Relaxed structures from a DFT study of ScI3 adsorbed on Al/Sc-terminated Al3Sc(111) precovered with 16.4 Al per nm²

They can include metastable forms and reference structures, such as a clean host or a free molecule. Learned potentials proposed many of the starting structures, and made any amorphous part.

A slab (Al67I3Sc17), relaxed in rev-vdW-DF2 with the first 32 atoms held:
87
Lattice="11.5808 0 0 -5.7904 10.0292 0 0 0 27.5" pbc="T T F"
Sc 0 0 6
Al 2.895 0 6
Sc 5.79 0 6
Al 8.686 0 6
Al -1.448 2.507 6
Al 1.448 2.507 6
Al 4.343 2.507 6
Al 7.238 2.507 6
Sc -2.895 5.015 6
Al 0 5.015 6
Sc 2.895 5.015 6
Al 5.79 5.015 6
Al -4.343 7.522 6
Al -1.448 7.522 6
Al 1.448 7.522 6
Al 4.343 7.522 6
Al 1.448 0.836 8.364
Al 4.343 0.836 8.364
Al 7.238 0.836 8.364
Al 10.133 0.836 8.364
Sc 0 3.343 8.364
Al 2.895 3.343 8.364
Sc 5.79 3.343 8.364
Al 8.686 3.343 8.364
Al -1.448 5.85 8.364
Al 1.448 5.85 8.364
Al 4.343 5.85 8.364
Al 7.238 5.85 8.364
Sc -2.895 8.358 8.364
Al 0 8.358 8.364
Sc 2.895 8.358 8.364
Al 5.79 8.358 8.364
Al -0.008 1.681 10.741
Al 5.785 1.664 10.739
Sc 8.688 1.671 10.745
Al 1.421 4.174 10.724
Al 4.341 4.175 10.704
Al 2.886 6.707 10.706
Sc 5.778 6.682 10.734
Al -4.341 9.191 10.736
Al -1.458 9.19 10.746
Al 1.454 9.201 10.748
Al 4.342 9.207 10.733
Sc 2.881 1.674 10.75
Al -1.48 4.19 10.769
Al 7.234 4.17 10.768
Al -2.904 6.678 10.77
Sc -0.001 6.69 10.754
Sc 2.881 5.036 12.998
Sc 0.03 0.02 13.086
Al -1.41 2.531 13.135
Al 4.336 2.516 13.095
Al 7.17 2.496 13.135
Al -0.026 5.007 13.134
Al 5.741 4.966 13.093
Al 1.49 7.534 13.116
Al 7.199 7.541 13.095
Al 4.331 7.562 13.096
Sc -0.01 9.991 13.127
Al 2.909 0.005 13.153
Al 8.705 0.025 13.219
Al 1.433 2.543 13.201
Al -1.464 7.51 13.154
Sc 8.621 5.044 13.259
Al 8.599 3.078 15.325
Al 4.373 1.285 15.533
Al 3.89 3.875 15.497
Al 1.347 4.948 15.499
Al 3.519 6.589 15.51
Al 5.546 8.279 15.489
Al 7.202 0.699 15.554
Al 10.514 1.038 15.572
Al -1.102 5.969 15.588
Al -3.465 7.153 15.63
Al -1.362 8.752 15.575
Al 6.116 5.481 15.734
Al -3.898 9.815 15.681
Al 1.043 7.791 15.757
Al 1.684 2.317 15.975
Al 6.19 2.954 16.666
Al -0.636 3.529 16.706
Al 3.241 9.058 16.693
Al 8.465 4.98 17.154
Sc 8.758 1.785 17.891
I 6.31 2.544 19.328
I -0.557 2.932 19.356
I 3.183 9.253 19.358

A slab (Al67I3Sc17), relaxed in rev-vdW-DF2 with the first 32 atoms held:
87
Lattice="11.5808 0 0 -5.7904 10.0292 0 0 0 27.5" pbc="T T F"
Sc 0 0 6
Al 2.895 0 6
Sc 5.79 0 6
Al 8.686 0 6
Al -1.448 2.507 6
Al 1.448 2.507 6
Al 4.343 2.507 6
Al 7.238 2.507 6
Sc -2.895 5.015 6
Al 0 5.015 6
Sc 2.895 5.015 6
Al 5.79 5.015 6
Al -4.343 7.522 6
Al -1.448 7.522 6
Al 1.448 7.522 6
Al 4.343 7.522 6
Al 1.448 0.836 8.364
Al 4.343 0.836 8.364
Al 7.238 0.836 8.364
Al 10.133 0.836 8.364
Sc 0 3.343 8.364
Al 2.895 3.343 8.364
Sc 5.79 3.343 8.364
Al 8.686 3.343 8.364
Al -1.448 5.85 8.364
Al 1.448 5.85 8.364
Al 4.343 5.85 8.364
Al 7.238 5.85 8.364
Sc -2.895 8.358 8.364
Al 0 8.358 8.364
Sc 2.895 8.358 8.364
Al 5.79 8.358 8.364
Al 0.001 1.682 10.726
Al 5.788 1.704 10.714
Al 4.332 4.19 10.698
Al -2.891 6.658 10.75
Al 2.878 6.703 10.729
Al -4.333 9.188 10.716
Al -1.485 9.19 10.724
Al 1.434 9.19 10.708
Al 4.329 9.193 10.69
Sc 2.879 1.678 10.788
Sc 8.684 1.673 10.753
Al -1.461 4.192 10.783
Al 1.437 4.182 10.752
Al 7.253 4.181 10.777
Sc 0.002 6.689 10.784
Sc 5.784 6.688 10.761
Sc 5.757 0.036 12.966
Sc 2.947 5.043 13.043
Al 2.846 10.024 13.043
Sc 5.763 9.987 12.981
Al -1.4 2.492 13.125
Al 4.366 2.555 13.063
Al 5.827 4.986 13.115
Al -4.335 7.534 13.093
Al -1.445 7.537 13.123
Al 4.307 7.557 13.126
Al 0.084 5.046 13.196
Al 2.877 0.008 13.318
Al 1.44 2.47 13.317
Al 7.247 2.492 13.343
Sc -2.856 5.013 13.273
Al 1.427 7.548 13.352
Al 7.185 0.445 15.427
Al 4.638 1.359 15.437
Al 4.408 4.056 15.438
Al -0.738 8.769 15.415
Al 3.865 9.441 15.448
Al -0.303 3.655 15.505
Al -2.917 7.205 15.473
Al 6.279 8.369 15.488
Al 0.208 1.047 15.672
Al 9.158 2.186 15.685
Al 6.602 5.595 15.65
Al 4.086 6.742 15.682
Al 1.901 5.245 15.771
Al -0.549 6.198 15.868
Al 2.249 2.606 16.061
Al 1.682 7.895 16.421
Al -3.164 9.843 16.4
Al 6.696 2.952 16.49
Al -2.669 4.731 16.607
Sc 5.63 0.101 17.93
I -2.662 9.446 19.106
I 6.141 2.599 19.186
I 1.679 8.346 19.167

A slab (Al67I3Sc17), relaxed in rev-vdW-DF2 with the first 32 atoms held:
87
Lattice="11.5808 0 0 -5.7904 10.0292 0 0 0 27.5" pbc="T T F"
Sc 0 0 6
Al 2.895 0 6
Sc 5.79 0 6
Al 8.686 0 6
Al -1.448 2.507 6
Al 1.448 2.507 6
Al 4.343 2.507 6
Al 7.238 2.507 6
Sc -2.895 5.015 6
Al 0 5.015 6
Sc 2.895 5.015 6
Al 5.79 5.015 6
Al -4.343 7.522 6
Al -1.448 7.522 6
Al 1.448 7.522 6
Al 4.343 7.522 6
Al 1.448 0.836 8.364
Al 4.343 0.836 8.364
Al 7.238 0.836 8.364
Al 10.133 0.836 8.364
Sc 0 3.343 8.364
Al 2.895 3.343 8.364
Sc 5.79 3.343 8.364
Al 8.686 3.343 8.364
Al -1.448 5.85 8.364
Al 1.448 5.85 8.364
Al 4.343 5.85 8.364
Al 7.238 5.85 8.364
Sc -2.895 8.358 8.364
Al 0 8.358 8.364
Sc 2.895 8.358 8.364
Al 5.79 8.358 8.364
Sc 2.892 1.692 10.735
Al 5.789 1.681 10.723
Al -1.445 4.164 10.747
Al 4.322 4.2 10.727
Al 7.217 4.17 10.735
Al -2.905 6.681 10.717
Al 2.886 6.702 10.748
Sc 5.789 6.689 10.738
Al -1.463 9.195 10.719
Al 1.454 9.185 10.718
Al 0 1.679 10.773
Sc 8.685 1.667 10.763
Al 1.415 4.18 10.767
Sc -0.016 6.677 10.752
Al -4.351 9.207 10.753
Al 4.357 9.203 10.758
Sc 0.003 10.017 13.028
Al 2.93 0.024 13.071
Al 4.368 2.511 13.09
Al 10.077 2.509 13.141
Al 5.754 5.016 13.145
Sc 8.635 5.009 13.074
Sc 2.881 5.066 13.123
Al -4.308 7.532 13.111
Al -1.469 7.516 13.105
Al 1.419 7.549 13.092
Al 4.349 7.533 13.146
Al 2.891 10.015 13.132
Al 1.518 2.521 13.157
Al 7.227 2.489 13.167
Al -0.04 5.026 13.225
Sc -5.742 10.01 13.238
Al 0.028 1.941 15.294
Al 7.333 0.019 15.526
Al 4.768 1.107 15.538
Al 4.257 3.695 15.521
Al 1.459 4.293 15.541
Al -2.649 6.749 15.491
Al -0.613 8.415 15.533
Al -1.874 3.97 15.574
Al 4.271 6.262 15.572
Al 3.999 9.059 15.55
Al 6.795 5.207 15.652
Al 1.842 7.186 15.714
Al 6.355 7.854 15.683
Al -3.218 9.523 15.676
Al 7.009 2.652 15.909
Al 9.289 1.465 16.719
Al 2.447 1.997 16.657
Al -0.357 5.962 16.72
Al 0.214 0.048 17.099
Sc -0.091 3.208 17.875
I 2.363 2.491 19.321
I 9.24 2.073 19.373
I -0.314 5.75 19.386

A slab (Al67Sc16), relaxed in rev-vdW-DF2 with the first 32 atoms held:
83
Lattice="11.5808 0 0 -5.7904 10.0292 0 0 0 27.5" pbc="T T F"
Sc 0 0 6
Al 2.895 0 6
Sc 5.79 0 6
Al 8.686 0 6
Al -1.448 2.507 6
Al 1.448 2.507 6
Al 4.343 2.507 6
Al 7.238 2.507 6
Sc -2.895 5.015 6
Al 0 5.015 6
Sc 2.895 5.015 6
Al 5.79 5.015 6
Al -4.343 7.522 6
Al -1.448 7.522 6
Al 1.448 7.522 6
Al 4.343 7.522 6
Al 1.448 0.836 8.364
Al 4.343 0.836 8.364
Al 7.238 0.836 8.364
Al 10.133 0.836 8.364
Sc 0 3.343 8.364
Al 2.895 3.343 8.364
Sc 5.79 3.343 8.364
Al 8.686 3.343 8.364
Al -1.448 5.85 8.364
Al 1.448 5.85 8.364
Al 4.343 5.85 8.364
Al 7.238 5.85 8.364
Sc -2.895 8.358 8.364
Al 0 8.358 8.364
Sc 2.895 8.358 8.364
Al 5.79 8.358 8.364
Al -0.001 1.679 10.723
Al 5.776 1.687 10.717
Sc 8.688 1.667 10.73
Al 1.427 4.182 10.729
Al 4.342 4.181 10.716
Sc 0.003 6.697 10.742
Al 2.887 6.707 10.714
Al -4.339 9.187 10.732
Al -1.48 9.199 10.716
Al 1.444 9.192 10.723
Al 4.342 9.191 10.717
Sc 2.869 1.689 10.793
Al -1.476 4.2 10.771
Al 7.243 4.178 10.808
Al -2.9 6.657 10.786
Sc 5.78 6.671 10.777
Sc 0.011 -0.001 13.036
Sc 2.909 5.055 13.013
Sc -0.047 10.025 13.007
Al 8.633 0.009 13.12
Al -1.36 2.523 13.075
Al 7.248 2.458 13.129
Al 4.366 2.564 13.105
Al 0.016 4.982 13.107
Al -1.473 7.523 13.132
Al 7.221 7.529 13.109
Al 2.907 -0.001 13.159
Al 1.423 7.52 13.195
Al 4.323 7.572 13.151
Al 5.773 5.021 13.279
Sc 8.688 4.987 13.358
Al 1.482 2.535 13.46
Al 7.008 0.618 15.535
Al -0.132 1.409 15.527
Al 4.453 1.448 15.549
Al 9.035 2.502 15.489
Al 4.017 4.071 15.514
Al 1.449 5.057 15.495
Al -0.935 6.125 15.51
Al 5.839 8.385 15.484
Al -1.131 8.849 15.53
Al 6.579 3.278 15.64
Al 3.616 6.753 15.617
Al -3.295 7.254 15.587
Al 3.582 9.61 15.702
Al -3.613 10.012 15.815
Al 1.264 7.894 15.981
Al 6.078 5.803 16.228
Al 2.007 2.59 16.572
Al 8.581 4.843 16.776
Al -0.511 3.76 16.894
